Computed values

Within PBEsol on r2SCAN+rVV10 geometries, an anatase cell of 16 TiO2 units in which lutetium replaces 1 of the titanium atoms and fluorine replaces 1 of the oxygen atoms (lowest arrangement found, stress-free, space group Pm, the ideal anatase cell's axes a ≤ b) (remark: not checked against measurements) is found to have a mean Born effective charge of O along a of -3.06 e, a mean Born effective charge of O along b of -3.24 e, a mean Born effective charge of O along c of -2.81 e, a mean Born effective charge of F along a of -3.36 e, a mean Born effective charge of F along b of -0.85 e and a mean Born effective charge of F along c of -1.05 e.
Within PBEsol on r2SCAN+rVV10 geometries, perovskite-type BaTiO3 in which strontium replaces 2 of the barium atoms and zirconium replaces 2 of the titanium atoms in 8 formula units (one quasi-random cell, stress-free, space group Cm, pseudocubic axes a ≤ b ≤ c) (remark: not checked against measurements) is found to have a mean Born effective charge of O along a of -2.99 e, a mean Born effective charge of O along b of -2.99 e and a mean Born effective charge of O along c of -2.79 e.
an anatase-based superlattice with TiO2 and GeO2 layers parallel to the (100) plane (2 and 1 cation planes in turn, stress-free, space group Imma, the ideal anatase cell's axes) was studied in PBEsol on r2SCAN+rVV10 geometries (remark: not checked against measurements), where its mean Born effective charge of O along a equals -2.77 e, its mean Born effective charge of O along b equals -2.82 e and its mean Born effective charge of O along c equals -2.49 e.